Relaxed structures from a DFT study of the Mo2N (fcc metal with ordered N in half of its octahedral holes)(001) / fcc Rh(111) junction

They can include metastable forms and reference structures, such as a clean host or a free molecule. Learned potentials proposed many of the starting structures, and made any amorphous part.

The stack (Mo50N25Rh75), relaxed in r2SCAN under constraints:
150
Lattice="9.6018 0 0 -0.1863 9.5983 0 0 0 33" pbc="T T F"
Mo 7.663 0.96 6.5
Mo 3.785 2.879 6.5
Mo -0.093 4.799 6.5
Mo 5.631 6.719 6.5
Mo 1.753 8.638 6.5
N 2.862 0.96 6.625
N 8.586 2.879 6.625
N 4.708 4.799 6.625
N 0.83 6.719 6.625
N 6.554 8.638 6.625
Mo 4.801 0 6.736
Mo 0.923 1.92 6.736
Mo 6.647 3.839 6.736
Mo 2.769 5.759 6.736
Mo 8.493 7.679 6.736
Mo 0 0 8.469
Mo 5.724 1.92 8.469
Mo 1.846 3.839 8.469
Mo 7.57 5.759 8.469
Mo 3.692 7.679 8.469
N 7.663 0.96 8.58
N 3.785 2.879 8.58
N -0.093 4.799 8.58
N 5.631 6.719 8.58
N 1.753 8.638 8.58
Mo 2.862 0.96 8.705
Mo 8.586 2.879 8.705
Mo 4.708 4.799 8.705
Mo 0.83 6.719 8.705
Mo 6.554 8.638 8.705
Mo 0.925 1.919 10.352
Mo 6.641 3.839 10.405
Mo 2.756 5.761 10.424
Mo 8.504 7.676 10.434
Mo 4.625 9.596 10.402
N 0 0.013 10.6
N 5.722 1.92 10.579
N 1.842 3.829 10.598
N 7.577 5.75 10.599
N 3.681 7.689 10.599
Mo 7.653 0.931 10.701
Mo 3.792 2.91 10.698
Mo -0.086 4.815 10.701
Mo 5.629 6.722 10.681
Mo 1.74 8.627 10.702
Mo 4.705 4.793 12.315
Mo 6.552 8.646 12.326
N 0.922 1.921 12.383
Mo 0.831 6.72 12.352
Mo 2.85 0.972 12.506
Mo 8.595 2.866 12.507
N 6.65 3.842 12.475
N 2.766 5.762 12.518
N 8.493 7.678 12.535
N 4.609 9.596 12.466
Mo 0.006 0.004 12.732
Mo 5.717 1.923 12.688
Mo 1.83 3.84 12.73
Mo 7.591 5.751 12.727
Mo 3.665 7.693 12.727
N 4.739 4.795 14.321
N 6.513 8.645 14.338
N 0.823 6.72 14.389
Mo 7.599 0.934 14.495
Mo 0.91 1.923 14.512
Mo 3.836 2.913 14.481
Mo 9.488 4.882 14.454
Mo 1.775 8.549 14.459
Mo 4.75 0.05 14.571
N 2.816 0.966 14.614
N 8.612 2.879 14.624
Mo 6.675 3.806 14.58
Mo 5.643 6.711 14.551
Mo 2.847 5.694 14.666
Mo 8.4 7.753 14.686
Rh 3.496 1.31 16.681
Rh 7.937 2.579 16.685
Rh 2.78 3.886 16.736
Rh 7.245 5.167 16.7
Rh 3.982 8.337 16.718
Rh 8.654 0.011 16.754
Rh 6.061 0.654 16.765
Rh 5.333 3.231 16.765
Rh 4.632 5.808 16.804
Rh 6.564 7.686 16.815
Rh 0.231 4.497 16.898
Rh 2.088 6.44 16.918
Rh 9.154 7.039 16.935
Rh 1.387 8.977 16.897
Rh 0.911 1.939 16.951
Rh 7.544 1.112 19.013
Rh 4.956 1.733 18.987
Rh 6.853 3.668 18.994
Rh 4.275 4.291 19.016
Rh 6.166 6.223 19.031
Rh 5.468 8.78 19.011
Rh 2.897 9.417 19.028
Rh 0.493 0.463 19.092
Rh 2.398 2.385 19.061
Rh 9.405 3.022 19.098
Rh 1.706 4.949 19.085
Rh 8.718 5.56 19.072
Rh 3.588 6.854 19.065
Rh 1.004 7.518 19.125
Rh 8.045 8.146 19.073
Rh 4.562 0.258 21.238
Rh 6.438 2.178 21.222
Rh 3.876 2.806 21.247
Rh 5.749 4.733 21.227
Rh 5.063 7.293 21.244
Rh 6.938 9.217 21.236
Rh 1.995 0.892 21.264
Rh 9.004 1.537 21.279
Rh 1.298 3.453 21.266
Rh 8.315 4.092 21.269
Rh 3.186 5.366 21.266
Rh 0.608 6.015 21.279
Rh 7.63 6.655 21.259
Rh 2.501 7.933 21.269
Rh -0.089 8.579 21.292
Rh 8.607 0.049 23.44
Rh 6.034 0.689 23.44
Rh 3.461 1.329 23.44
Rh 0.888 1.969 23.44
Rh 7.917 2.608 23.44
Rh 5.344 3.248 23.44
Rh 2.772 3.888 23.44
Rh 0.199 4.528 23.44
Rh 7.228 5.168 23.44
Rh 4.655 5.808 23.44
Rh 2.082 6.448 23.44
Rh 9.111 7.088 23.44
Rh 6.538 7.728 23.44
Rh 3.965 8.367 23.44
Rh 1.392 9.007 23.44
Rh 0.484 0.482 25.645
Rh 7.513 1.122 25.645
Rh 4.94 1.762 25.645
Rh 2.367 2.402 25.645
Rh 9.396 3.042 25.645
Rh 6.823 3.682 25.645
Rh 4.25 4.322 25.645
Rh 1.677 4.962 25.645
Rh 8.706 5.601 25.645
Rh 6.133 6.241 25.645
Rh 3.56 6.881 25.645
Rh 0.987 7.521 25.645
Rh 8.016 8.161 25.645
Rh 5.443 8.801 25.645
Rh 2.87 9.441 25.645

The stack (Mo50N25Rh75), relaxed in r2SCAN under constraints:
150
Lattice="9.6018 0 0 -0.1863 9.5983 0 0 0 33" pbc="T T F"
Mo 7.663 0.96 6.5
Mo 3.785 2.879 6.5
Mo -0.093 4.799 6.5
Mo 5.631 6.719 6.5
Mo 1.753 8.638 6.5
N 2.862 0.96 6.625
N 8.586 2.879 6.625
N 4.708 4.799 6.625
N 0.83 6.719 6.625
N 6.554 8.638 6.625
Mo 4.801 0 6.736
Mo 0.923 1.92 6.736
Mo 6.647 3.839 6.736
Mo 2.769 5.759 6.736
Mo 8.493 7.679 6.736
Mo 0 0 8.469
Mo 5.724 1.92 8.469
Mo 1.846 3.839 8.469
Mo 7.57 5.759 8.469
Mo 3.692 7.679 8.469
N 7.663 0.96 8.58
N 3.785 2.879 8.58
N -0.093 4.799 8.58
N 5.631 6.719 8.58
N 1.753 8.638 8.58
Mo 2.862 0.96 8.705
Mo 8.586 2.879 8.705
Mo 4.708 4.799 8.705
Mo 0.83 6.719 8.705
Mo 6.554 8.638 8.705
Mo 4.791 0.002 10.4
Mo 0.912 1.922 10.433
Mo 6.66 3.837 10.425
Mo 2.775 5.759 10.406
Mo 8.494 7.678 10.352
N 5.733 1.91 10.599
N 1.838 3.848 10.599
N 7.572 5.77 10.599
N 3.692 7.679 10.579
N 9.414 9.586 10.599
Mo 7.675 0.974 10.702
Mo 3.784 2.878 10.681
Mo 9.5 4.786 10.701
Mo 5.622 6.688 10.699
Mo 1.761 8.667 10.7
Mo 2.863 0.953 12.324
Mo 4.71 4.805 12.317
Mo 8.585 2.878 12.352
N 8.493 7.678 12.383
N 4.805 0.003 12.465
N 0.923 1.921 12.533
N 6.649 3.836 12.52
N 2.765 5.757 12.476
Mo 0.819 6.731 12.505
Mo 6.564 8.626 12.507
Mo 5.749 1.908 12.727
Mo 1.823 3.85 12.727
Mo 7.582 5.759 12.731
Mo 3.694 7.677 12.687
Mo 9.405 9.596 12.732
N 2.899 0.954 14.335
N 4.674 4.805 14.323
N 8.589 2.877 14.389
Mo 7.642 1.045 14.454
Mo -0.069 4.712 14.459
Mo 5.575 6.687 14.481
Mo 8.496 7.674 14.512
Mo 1.813 8.666 14.495
Mo 3.778 2.885 14.551
Mo 2.733 5.799 14.581
N 0.799 6.721 14.622
N 6.595 8.634 14.616
Mo 4.658 9.555 14.569
Mo 1.014 1.851 14.683
Mo 6.566 3.909 14.669
Rh 0.932 0.007 16.748
Rh 5.416 1.28 16.712
Rh 2.155 4.449 16.704
Rh 6.62 5.73 16.741
Rh 1.464 7.037 16.685
Rh 5.905 8.306 16.679
Rh 2.835 1.93 16.814
Rh 4.768 3.809 16.806
Rh 4.067 6.385 16.764
Rh 3.34 8.962 16.765
Rh 8.011 0.641 16.897
Rh 0.246 2.578 16.929
Rh 7.313 3.178 16.924
Rh 9.167 5.121 16.897
Rh 8.489 7.68 16.95
Rh 6.503 0.199 19.028
Rh 3.932 0.837 19.01
Rh 3.234 3.394 19.031
Rh 5.124 5.326 19.017
Rh 2.547 5.949 18.994
Rh 4.444 7.884 18.986
Rh 1.855 8.504 19.011
Rh 1.354 1.47 19.071
Rh 8.396 2.099 19.126
Rh 5.811 2.762 19.066
Rh 0.681 4.056 19.071
Rh 7.694 4.668 19.087
Rh -0.006 6.596 19.097
Rh 7.002 7.232 19.061
Rh 8.907 9.155 19.091
Rh 2.461 0.4 21.235
Rh 4.336 2.323 21.245
Rh 3.651 4.884 21.227
Rh 5.524 6.811 21.247
Rh 2.962 7.439 21.222
Rh 4.837 9.359 21.237
Rh 9.489 1.037 21.292
Rh 6.898 1.684 21.268
Rh 1.77 2.961 21.258
Rh 8.792 3.602 21.279
Rh 6.214 4.251 21.266
Rh 1.085 5.525 21.268
Rh 8.102 6.164 21.266
Rh 0.396 8.079 21.278
Rh 7.405 8.724 21.263
Rh 8.008 0.609 23.439
Rh 5.435 1.249 23.439
Rh 2.862 1.889 23.439
Rh 0.289 2.529 23.439
Rh 7.318 3.169 23.439
Rh 4.745 3.809 23.439
Rh 2.172 4.449 23.439
Rh 9.201 5.088 23.439
Rh 6.628 5.728 23.439
Rh 4.055 6.368 23.439
Rh 1.482 7.008 23.439
Rh 8.511 7.648 23.439
Rh 5.938 8.288 23.439
Rh 3.366 8.928 23.439
Rh 0.793 9.568 23.439
Rh 6.529 0.176 25.644
Rh 3.957 0.816 25.644
Rh 1.384 1.456 25.644
Rh 8.413 2.096 25.644
Rh 5.84 2.735 25.644
Rh 3.267 3.375 25.644
Rh 0.694 4.015 25.644
Rh 7.723 4.655 25.644
Rh 5.15 5.295 25.644
Rh 2.577 5.935 25.644
Rh 0.004 6.575 25.644
Rh 7.033 7.215 25.644
Rh 4.46 7.855 25.644
Rh 1.887 8.494 25.644
Rh 8.916 9.134 25.644

The stack (Mo50N25Rh75), relaxed in r2SCAN under constraints:
150
Lattice="9.6018 0 0 -0.1863 9.5983 0 0 0 33" pbc="T T F"
Mo 7.663 0.96 6.5
Mo 3.785 2.879 6.5
Mo -0.093 4.799 6.5
Mo 5.631 6.719 6.5
Mo 1.753 8.638 6.5
N 2.862 0.96 6.625
N 8.586 2.879 6.625
N 4.708 4.799 6.625
N 0.83 6.719 6.625
N 6.554 8.638 6.625
Mo 4.801 0 6.736
Mo 0.923 1.92 6.736
Mo 6.647 3.839 6.736
Mo 2.769 5.759 6.736
Mo 8.493 7.679 6.736
Mo 0 0 8.469
Mo 5.724 1.92 8.469
Mo 1.846 3.839 8.469
Mo 7.57 5.759 8.469
Mo 3.692 7.679 8.469
N 7.663 0.96 8.58
N 3.785 2.879 8.58
N -0.093 4.799 8.58
N 5.631 6.719 8.58
N 1.753 8.638 8.58
Mo 2.862 0.96 8.705
Mo 8.586 2.879 8.705
Mo 4.708 4.799 8.705
Mo 0.83 6.719 8.705
Mo 6.554 8.638 8.705
Mo 4.793 0.002 10.399
Mo 0.911 1.922 10.437
Mo 6.659 3.836 10.425
Mo 2.773 5.76 10.409
Mo 8.493 7.678 10.358
N 5.734 1.91 10.598
N 1.838 3.848 10.6
N 7.573 5.769 10.599
N 3.693 7.679 10.578
N 9.414 9.587 10.601
Mo 7.676 0.971 10.703
Mo 3.784 2.878 10.68
Mo 9.502 4.787 10.702
Mo 5.623 6.689 10.699
Mo 1.76 8.665 10.701
Mo 2.862 0.955 12.32
Mo 8.586 2.877 12.35
Mo 4.71 4.804 12.312
N 8.493 7.678 12.388
N 4.804 0.003 12.463
N 0.922 1.92 12.54
N 6.648 3.836 12.52
N 2.765 5.756 12.479
Mo 0.821 6.732 12.5
Mo 6.562 8.628 12.502
Mo 5.749 1.907 12.725
Mo 1.821 3.85 12.729
Mo 7.587 5.755 12.731
Mo 3.695 7.676 12.685
Mo 9.407 9.595 12.735
N 2.899 0.959 14.33
N 4.682 4.802 14.317
N 8.592 2.874 14.386
Mo 7.641 1.045 14.46
Mo -0.077 4.715 14.465
Mo 5.581 6.684 14.48
Mo 8.497 7.663 14.52
Mo 1.812 8.672 14.503
Mo 3.78 2.885 14.563
Mo 2.742 5.796 14.585
N 0.803 6.718 14.615
N 6.598 8.634 14.612
Mo 4.66 9.557 14.565
Mo 1.009 1.847 14.696
Mo 6.574 3.903 14.674
Rh 0.942 0.011 16.746
Rh 5.429 1.289 16.686
Rh 2.168 4.448 16.691
Rh 6.639 5.734 16.722
Rh 1.483 7.041 16.663
Rh 5.913 8.31 16.653
Rh 2.846 1.93 16.811
Rh 4.784 3.817 16.798
Rh 4.081 6.388 16.752
Rh 3.35 8.969 16.754
Rh 8.021 0.647 16.895
Rh 0.263 2.579 16.945
Rh 7.329 3.187 16.927
Rh 9.186 5.123 16.901
Rh 8.502 7.685 16.952
Rh 6.5 0.2 19.022
Rh 3.938 0.846 19.016
Rh 3.244 3.395 19.039
Rh 5.134 5.338 19.026
Rh 2.551 5.954 18.996
Rh 4.451 7.896 18.979
Rh 1.859 8.498 19.013
Rh 1.364 1.472 19.086
Rh 8.397 2.102 19.143
Rh 5.818 2.771 19.069
Rh 0.682 4.063 19.088
Rh 7.7 4.677 19.101
Rh 0.007 6.602 19.106
Rh 6.996 7.244 19.061
Rh 8.912 9.16 19.106
Rh 4.028 6.4 21.247
Rh 5.907 8.317 21.244
Rh 3.344 8.954 21.249
Rh 7.977 0.623 21.291
Rh 5.406 1.277 21.253
Rh 2.845 1.918 21.259
Rh 0.274 2.556 21.287
Rh 7.288 3.191 21.286
Rh 4.715 3.84 21.258
Rh 2.16 4.481 21.262
Rh 9.178 5.113 21.285
Rh 6.597 5.757 21.266
Rh 1.472 7.037 21.259
Rh 8.485 7.67 21.287
Rh 0.781 9.594 21.271
Rh 2.434 0.43 23.446
Rh 9.463 1.07 23.446
Rh 6.89 1.71 23.446
Rh 4.317 2.35 23.446
Rh 1.744 2.99 23.446
Rh 8.773 3.63 23.446
Rh 6.2 4.27 23.446
Rh 3.627 4.91 23.446
Rh 1.055 5.549 23.446
Rh 8.083 6.189 23.446
Rh 5.511 6.829 23.446
Rh 2.938 7.469 23.446
Rh 0.365 8.109 23.446
Rh 7.394 8.749 23.446
Rh 4.821 9.389 23.446
Rh 6.485 0.224 25.651
Rh 3.913 0.864 25.651
Rh 1.34 1.504 25.651
Rh 8.369 2.143 25.651
Rh 5.796 2.783 25.651
Rh 3.223 3.423 25.651
Rh 0.65 4.063 25.651
Rh 7.679 4.703 25.651
Rh 5.106 5.343 25.651
Rh 2.533 5.983 25.651
Rh -0.04 6.623 25.651
Rh 6.989 7.263 25.651
Rh 4.416 7.902 25.651
Rh 1.843 8.542 25.651
Rh 8.872 9.182 25.651

The stack (Mo50N25Rh75), relaxed in r2SCAN under constraints:
150
Lattice="9.6018 0 0 -0.1863 9.5983 0 0 0 33" pbc="T T F"
Mo 7.663 0.96 6.5
Mo 3.785 2.879 6.5
Mo -0.093 4.799 6.5
Mo 5.631 6.719 6.5
Mo 1.753 8.638 6.5
N 2.862 0.96 6.625
N 8.586 2.879 6.625
N 4.708 4.799 6.625
N 0.83 6.719 6.625
N 6.554 8.638 6.625
Mo 4.801 0 6.736
Mo 0.923 1.92 6.736
Mo 6.647 3.839 6.736
Mo 2.769 5.759 6.736
Mo 8.493 7.679 6.736
Mo 0 0 8.469
Mo 5.724 1.92 8.469
Mo 1.846 3.839 8.469
Mo 7.57 5.759 8.469
Mo 3.692 7.679 8.469
N 7.663 0.96 8.58
N 3.785 2.879 8.58
N -0.093 4.799 8.58
N 5.631 6.719 8.58
N 1.753 8.638 8.58
Mo 2.862 0.96 8.705
Mo 8.586 2.879 8.705
Mo 4.708 4.799 8.705
Mo 0.83 6.719 8.705
Mo 6.554 8.638 8.705
Mo 0.947 1.899 10.348
Mo 4.81 0.003 10.406
Mo 6.634 3.85 10.396
Mo 2.761 5.752 10.443
Mo 8.498 7.686 10.428
N 9.585 0.022 10.598
N 5.729 1.929 10.575
N 1.825 3.825 10.623
N 7.579 5.753 10.604
N 3.68 7.685 10.585
Mo 7.645 0.93 10.709
Mo 3.774 2.891 10.703
Mo -0.093 4.855 10.691
Mo 5.626 6.707 10.686
Mo 1.74 8.66 10.7
Mo 4.715 4.805 12.325
Mo 0.823 6.739 12.323
Mo 6.544 8.638 12.321
Mo 2.858 0.943 12.393
N 0.956 1.878 12.377
N 6.693 3.839 12.477
N 2.751 5.752 12.538
N 8.497 7.688 12.529
N 4.632 9.595 12.471
Mo 9.571 0.044 12.733
Mo 5.725 1.934 12.688
Mo 8.578 2.915 12.701
Mo 1.78 3.876 12.747
Mo 7.537 5.808 12.75
Mo 3.672 7.693 12.707
N 0.315 3.518 14.1
N 4.717 4.823 14.316
N 6.467 8.669 14.339
N 0.847 6.818 14.359
Mo 1.831 8.553 14.44
N 2.844 1.002 14.476
Mo 7.499 0.964 14.528
Mo 3.841 2.886 14.519
Mo 4.744 0.064 14.593
Mo 6.557 3.874 14.593
Mo 5.611 6.733 14.558
Mo 0.943 1.76 14.657
Mo 2.862 5.739 14.693
Mo 8.352 7.918 14.67
Mo 9.344 5.233 14.767
Rh 7.871 2.551 16.57
Rh 3.472 1.298 16.722
Rh 7.211 5.13 16.725
Rh 3.923 8.314 16.707
Rh 6.015 0.638 16.789
Rh 5.296 3.205 16.796
Rh 2.74 3.864 16.765
Rh 4.591 5.787 16.833
Rh 8.414 9.592 16.77
Rh 2.042 6.398 16.949
Rh 9.096 7.015 16.915
Rh 6.515 7.668 16.852
Rh 1.335 8.955 16.864
Rh 0.838 1.923 16.979
Rh 0.169 4.435 17.011
Rh 4.903 1.707 19.027
Rh 6.803 3.641 19.025
Rh 4.23 4.269 19.049
Rh 5.409 8.751 19.037
Rh 2.838 9.391 19.035
Rh 0.439 0.433 19.111
Rh 7.486 1.083 19.055
Rh 2.342 2.363 19.087
Rh 9.334 2.979 19.138
Rh 1.659 4.925 19.125
Rh 8.668 5.54 19.119
Rh 6.123 6.2 19.054
Rh 3.537 6.832 19.087
Rh 0.944 7.494 19.127
Rh 7.986 8.127 19.1
Rh 4.503 0.232 21.262
Rh 1.941 0.868 21.286
Rh 8.951 1.51 21.31
Rh 6.379 2.154 21.25
Rh 3.824 2.786 21.282
Rh 1.248 3.426 21.297
Rh 8.26 4.071 21.308
Rh 5.694 4.711 21.258
Rh 3.134 5.345 21.295
Rh 0.555 5.991 21.307
Rh 7.574 6.632 21.29
Rh 5.006 7.272 21.276
Rh 2.445 7.91 21.287
Rh -0.142 8.552 21.316
Rh 6.882 9.192 21.274
Rh 8.554 0.025 23.467
Rh 5.981 0.665 23.467
Rh 3.408 1.305 23.467
Rh 0.835 1.945 23.467
Rh 7.864 2.585 23.467
Rh 5.291 3.224 23.467
Rh 2.719 3.864 23.467
Rh 0.146 4.504 23.467
Rh 7.175 5.144 23.467
Rh 4.602 5.784 23.467
Rh 2.029 6.424 23.467
Rh 9.058 7.064 23.467
Rh 6.485 7.704 23.467
Rh 3.912 8.344 23.467
Rh 1.339 8.983 23.467
Rh 0.431 0.458 25.672
Rh 7.46 1.098 25.672
Rh 4.887 1.738 25.672
Rh 2.314 2.378 25.672
Rh 9.343 3.018 25.672
Rh 6.77 3.658 25.672
Rh 4.197 4.298 25.672
Rh 1.624 4.938 25.672
Rh 8.653 5.578 25.672
Rh 6.08 6.217 25.672
Rh 3.507 6.857 25.672
Rh 0.934 7.497 25.672
Rh 7.963 8.137 25.672
Rh 5.39 8.777 25.672
Rh 2.817 9.417 25.672

The stack (Mo50N25Rh75), relaxed in r2SCAN under constraints:
150
Lattice="9.6018 0 0 -0.1863 9.5983 0 0 0 33" pbc="T T F"
Mo 7.663 0.96 6.5
Mo 3.785 2.879 6.5
Mo -0.093 4.799 6.5
Mo 5.631 6.719 6.5
Mo 1.753 8.638 6.5
N 2.862 0.96 6.625
N 8.586 2.879 6.625
N 4.708 4.799 6.625
N 0.83 6.719 6.625
N 6.554 8.638 6.625
Mo 4.801 0 6.736
Mo 0.923 1.92 6.736
Mo 6.647 3.839 6.736
Mo 2.769 5.759 6.736
Mo 8.493 7.679 6.736
Mo 0 0 8.469
Mo 5.724 1.92 8.469
Mo 1.846 3.839 8.469
Mo 7.57 5.759 8.469
Mo 3.692 7.679 8.469
N 7.663 0.96 8.58
N 3.785 2.879 8.58
N -0.093 4.799 8.58
N 5.631 6.719 8.58
N 1.753 8.638 8.58
Mo 2.862 0.96 8.705
Mo 8.586 2.879 8.705
Mo 4.708 4.799 8.705
Mo 0.83 6.719 8.705
Mo 6.554 8.638 8.705
Mo 0.934 1.918 10.438
N 5.73 1.922 10.43
Mo 6.665 3.833 10.449
Mo 2.756 5.766 10.433
Mo 8.479 7.676 10.414
Mo 4.61 9.592 10.483
N 1.858 3.85 10.623
N 7.567 5.759 10.598
N 3.704 7.648 10.634
N -0.167 9.586 10.603
Mo 7.679 0.957 10.676
Mo 3.771 2.878 10.693
Mo -0.09 4.774 10.721
Mo 5.653 6.768 10.715
Mo 1.767 8.624 10.712
Mo 2.857 0.951 12.339
Mo 8.59 2.906 12.33
Mo 6.557 8.639 12.317
N 0.925 1.909 12.539
Mo 5.61 1.973 12.471
N 6.625 3.842 12.535
N 2.803 5.739 12.522
Mo 0.827 6.718 12.486
N 8.495 7.668 12.483
N 4.616 9.581 12.571
Mo 7.545 5.753 12.733
Mo -0.137 9.579 12.734
Mo 1.851 3.809 12.782
Mo 4.697 4.778 12.773
Mo 3.71 7.648 12.814
N 8.547 2.894 14.334
N 6.586 8.672 14.327
N 2.856 0.904 14.371
Mo 1.798 8.652 14.446
N 5.815 1.893 14.455
Mo 9.443 4.819 14.482
Mo 3.854 2.648 14.617
N 0.897 6.681 14.573
Mo 5.701 6.819 14.564
Mo 8.492 7.724 14.595
Mo 7.775 0.949 14.669
Mo 0.796 1.966 14.718
Mo 6.68 3.891 14.734
Mo 2.708 5.585 14.669
Mo 4.706 9.569 14.819
Rh 9.158 9.33 16.593
Rh 5.389 5.462 16.669
Rh 0.233 6.757 16.687
Rh 3.488 3.642 16.798
Rh 0.942 4.177 16.79
Rh 7.975 4.824 16.801
Rh 4.692 8.03 16.845
Rh 8.68 2.241 16.871
Rh 7.271 7.392 16.861
Rh 2.151 8.703 16.917
Rh 6.762 0.355 16.951
Rh 4.18 1.023 17.009
Rh 1.666 1.651 16.996
Rh 6.077 2.926 16.994
Rh 2.829 6.169 17.012
Rh 0.649 8.246 19.044
Rh 0.143 1.207 19.108
Rh 7.174 1.848 19.138
Rh 2.038 3.141 19.122
Rh 9.059 3.782 19.066
Rh 6.484 4.417 19.113
Rh 3.932 5.071 19.123
Rh 1.34 5.687 19.105
Rh 8.38 6.335 19.059
Rh 5.799 6.96 19.113
Rh 7.694 8.885 19.092
Rh 2.723 0.566 19.191
Rh 4.592 2.518 19.164
Rh 3.24 7.636 19.166
Rh 5.101 9.519 19.166
Rh 1.232 0.139 21.319
Rh 8.28 0.779 21.32
Rh 5.707 1.423 21.339
Rh 3.122 2.068 21.348
Rh 0.553 2.707 21.318
Rh 7.594 3.344 21.315
Rh 5.016 3.99 21.338
Rh 2.435 4.625 21.326
Rh 9.467 5.266 21.307
Rh 6.905 5.897 21.307
Rh 4.326 6.539 21.343
Rh 1.739 7.177 21.325
Rh 8.782 7.818 21.301
Rh 6.215 8.453 21.319
Rh 3.631 9.099 21.37
Rh 6.798 0.347 23.508
Rh 4.225 0.987 23.508
Rh 1.652 1.627 23.508
Rh 8.681 2.267 23.508
Rh 6.108 2.907 23.508
Rh 3.535 3.546 23.508
Rh 0.962 4.186 23.508
Rh 7.991 4.826 23.508
Rh 5.418 5.466 23.508
Rh 2.845 6.106 23.508
Rh 0.272 6.746 23.508
Rh 7.301 7.386 23.508
Rh 4.728 8.026 23.508
Rh 2.156 8.665 23.508
Rh 9.184 9.305 23.508
Rh 2.747 0.554 25.713
Rh 0.174 1.193 25.713
Rh 7.203 1.833 25.713
Rh 4.63 2.473 25.713
Rh 2.057 3.113 25.713
Rh 9.086 3.753 25.713
Rh 6.513 4.393 25.713
Rh 3.94 5.033 25.713
Rh 1.367 5.673 25.713
Rh 8.396 6.312 25.713
Rh 5.823 6.952 25.713
Rh 3.25 7.592 25.713
Rh 0.677 8.232 25.713
Rh 7.706 8.872 25.713
Rh 5.133 9.512 25.713

The stack (Mo50N25Rh74), relaxed in r2SCAN under constraints:
149
Lattice="9.6018 0 0 -0.1863 9.5983 0 0 0 33" pbc="T T F"
Mo 7.663 0.96 6.5
Mo 3.785 2.879 6.5
Mo -0.093 4.799 6.5
Mo 5.631 6.719 6.5
Mo 1.753 8.638 6.5
N 2.862 0.96 6.625
N 8.586 2.879 6.625
N 4.708 4.799 6.625
N 0.83 6.719 6.625
N 6.554 8.638 6.625
Mo 4.801 0 6.736
Mo 0.923 1.92 6.736
Mo 6.647 3.839 6.736
Mo 2.769 5.759 6.736
Mo 8.493 7.679 6.736
Mo 0 0 8.469
Mo 5.724 1.92 8.469
Mo 1.846 3.839 8.469
Mo 7.57 5.759 8.469
Mo 3.692 7.679 8.469
N 7.663 0.96 8.58
N 3.785 2.879 8.58
N -0.093 4.799 8.58
N 5.631 6.719 8.58
N 1.753 8.638 8.58
Mo 2.862 0.96 8.705
Mo 8.586 2.879 8.705
Mo 4.708 4.799 8.705
Mo 0.83 6.719 8.705
Mo 6.554 8.638 8.705
Mo 0.933 1.92 10.424
Mo 6.657 3.837 10.387
Mo 2.772 5.757 10.397
Mo 8.486 7.679 10.395
Mo 4.602 9.597 10.412
N 5.712 1.931 10.592
N 1.845 3.856 10.602
N 7.567 5.76 10.576
N 3.686 7.665 10.602
N -0.179 9.589 10.593
Mo 7.661 0.963 10.677
Mo 3.776 2.878 10.701
Mo 9.501 4.78 10.703
Mo 5.634 6.741 10.699
Mo 1.755 8.646 10.702
Mo 2.864 0.962 12.328
Mo 8.582 2.892 12.313
Mo 6.553 8.633 12.302
N 6.639 3.84 12.447
N 4.798 0.001 12.497
N 0.922 1.921 12.518
N 2.767 5.762 12.484
N 8.499 7.678 12.464
Mo 4.708 4.816 12.551
Mo 0.831 6.703 12.559
Mo 5.698 1.934 12.714
Mo 1.848 3.836 12.732
Mo 7.561 5.764 12.68
Mo 3.675 7.684 12.733
Mo -0.169 9.59 12.715
N 8.536 2.89 14.324
N 6.593 8.632 14.305
N 2.854 0.963 14.36
Mo 3.789 2.787 14.442
Mo 1.745 8.733 14.44
Mo 7.676 0.953 14.512
Mo 6.577 3.886 14.547
Mo 9.441 4.76 14.496
Mo 2.744 5.744 14.545
Mo 5.677 6.773 14.48
Mo 8.531 7.647 14.565
Mo 4.695 9.541 14.635
Mo 0.826 1.994 14.661
N 4.641 4.808 14.673
N 0.885 6.714 14.689
Rh 6.001 2.601 16.69
Rh 0.894 3.857 16.723
Rh 7.889 4.509 16.731
Rh 5.271 5.185 16.653
Rh 0.224 6.41 16.656
Rh 7.176 7.072 16.736
Rh 4.622 7.748 16.71
Rh 9.098 9.009 16.673
Rh 6.665 0.061 16.763
Rh 8.584 1.934 16.773
Rh 4.119 0.716 16.859
Rh 1.587 1.263 16.882
Rh 3.396 3.266 16.861
Rh 2.106 8.303 16.858
Rh 6.796 5.586 18.944
Rh 4.215 6.226 18.944
Rh 8.701 7.511 18.946
Rh 8.199 0.474 18.982
Rh 5.616 1.109 19.015
Rh 0.473 2.396 19.016
Rh 7.493 3.035 18.964
Rh 4.912 3.679 18.971
Rh 2.341 4.345 18.988
Rh 9.4 4.956 18.957
Rh 1.666 6.843 18.987
Rh 6.119 8.141 18.968
Rh 3.55 8.792 19.022
Rh 0.962 9.397 19.016
Rh 3.028 1.779 19.064
Rh 2.638 0.264 21.213
Rh 0.059 0.906 21.198
Rh 7.09 1.546 21.187
Rh 4.527 2.187 21.208
Rh 1.941 2.839 21.221
Rh 8.968 3.468 21.18
Rh 6.4 4.11 21.18
Rh 3.832 4.75 21.188
Rh 1.247 5.39 21.209
Rh 8.282 6.027 21.165
Rh 5.708 6.656 21.179
Rh 3.137 7.299 21.195
Rh 0.563 7.936 21.201
Rh 7.594 8.583 21.169
Rh 5.026 9.214 21.205
Rh 6.683 0.061 23.375
Rh 4.11 0.701 23.375
Rh 1.537 1.341 23.375
Rh 8.566 1.98 23.375
Rh 5.993 2.62 23.375
Rh 3.42 3.26 23.375
Rh 0.847 3.9 23.375
Rh 7.876 4.54 23.375
Rh 5.303 5.18 23.375
Rh 2.73 5.82 23.375
Rh 0.157 6.46 23.375
Rh 7.186 7.099 23.375
Rh 4.613 7.739 23.375
Rh 2.04 8.379 23.375
Rh 9.069 9.019 23.375
Rh 8.161 0.494 25.58
Rh 5.588 1.134 25.58
Rh 3.015 1.774 25.58
Rh 0.443 2.414 25.58
Rh 7.471 3.054 25.58
Rh 4.899 3.694 25.58
Rh 2.326 4.333 25.58
Rh 9.355 4.973 25.58
Rh 6.782 5.613 25.58
Rh 4.209 6.253 25.58
Rh 1.636 6.893 25.58
Rh 8.665 7.533 25.58
Rh 6.092 8.173 25.58
Rh 3.519 8.813 25.58
Rh 0.946 9.453 25.58
